Simulation summary

bare Ru(0001), HfCl4 adsorbed on a full inhibitor layer of 1-hexyne (bound by BuCCH → C6H9* + ½ H2; 6.3 per nm²), less one molecule per cell,, 1.57 nm² cell by optB88-vdW//r²SCAN+rVV10 (remark: not checked against measurements) -> adsorption energy for molecular (undissociated) adsorption, negative if favorable -0.49 eV